Calculated properties

Task: estimate the r2SCAN meta-GGA result for a sheet of GeBi2Te4 [R-3m] (2 layers).
Answer: electron affinity 4.1 eV

Task: estimate the r2SCAN+D3(BJ)+SOC result for the (110) surface of GaTaO4 [I41/amd] (6.8 Å film).
Answer: ionization potential 7.9 eV

Task: estimate the DFT (PBE) result for the Ni<sub>3</sub>Al<sub>4</sub>(0 0 1) surface [C2/m, no. 12] (film thickness 13.7 Å).
Answer: mean distance to the nearest neighbour 2.405 Å, distance between the film's outermost nuclei 12.10 Å and shortest distance between two atoms 2.355 Å

Q: What does SevenNet-l3i5 (machine-learned potential) give for the alpha-cristobalite SiO<sub>2</sub>(0 0 1) surface (film thickness 8.9 Å)?
A: The surface energy is 1.9 J/m².
Measurements on SiO2 (amorphous) find a mean surface energy of 0.26 J/m² (296 K, total surface energy, anhydrous, heat of solution).

Task: estimate the DFT (PBE) result for the zinc-blende CuCl(1 1 0) surface (film thickness 17.3 Å) (remark: doubtful: the cells may differ in a second way, such as a distortion that only some of them made, so their differences needn't come from the stated change).
Answer: electron affinity 3.8 eV

Task: estimate the DFT (PBEsol) result for chlorine substituting for selenium (next to 2 Ti and 1 Zr) in a sheet of ZrTiSe<sub>4</sub> (substituted fraction x = 1/24).
Answer: substitution energy -1.0 eV

Task: estimate the DFT (PBE) result for the (001) surface of Ni [Fm-3m] (19.3 Å film).
Answer: work function 4.9 eV
Measurements on it find a work function of 5.22 eV ((001) face).

Q: What does DFT (PBE) give for the (001) surface of GdN [Fm-3m] (5.0 Å film)?
A: The work function is 2.4 eV.

Task: estimate the HSE06@PBE result for a neutral Si vacancy in GeSiO4 [C2221] (24-atom cell).
Answer: calculated gap between filled and empty levels 2.830 eV, net spin moment of the cell 4 μB and largest spin moment on one atom 0.597 μB

Task: estimate the AM05 result for Na<sub>3</sub>AgGe<sub>2</sub>S<sub>6</sub> [P1, no. 1].
Answer: calculated band gap 1.6 eV

Q: What does PET-OMAD-S (machine-learned potential) give for the ScTaO<sub>4</sub>(1 0 0) surface [Cmmm, no. 65] (film thickness 10.0 Å)?
A: The surface energy is 2.2 J/m².

Q: What does MACE-MPA-0 (machine-learned potential) give for a neutral cobalt vacancy in Fe<sub>2</sub>Co [R32, no. 155] (supercell of 24 atoms, under iron-rich conditions)?
A: The defect formation energy is 1.9 eV.

Q: What does r2SCAN meta-GGA give for a 2D sheet of β-HfNI (layer count 1)?
A: The calculated smallest direct gap is 2.550 eV.

Q: What does PBE+rVV10L give for a neutral Ru vacancy (site 2 of 2) in Ru3IrO8 [C2/m] (24-atom cell, from the pure elements) (remark: doubtful: it includes the strain energy of another functional's geometry)?
A: The defect formation energy is 4.0 eV.

Task: estimate the r2SCAN meta-GGA result for the PdSn<sub>4</sub>(0 0 1) surface [Ccce, no. 68] (film thickness 12.8 Å).
Answer: work function 4.4 eV

Task: estimate the PET-OMat-S (machine-learned potential) result for MgZnCd<sub>6</sub>S<sub>3</sub>Se<sub>5</sub> [Cm, no. 8].
Answer: energy of formation -0.7 eV per atom